DFT results

r2SCAN meta-GGA run on Ge1 O8 Zr3 (I-42m), Mo_{Zr} (8-fold site), 1/6 substitution finished: net spin magnetic moment per cell = 2 μB, maximum atom-resolved spin moment = 1.675 μB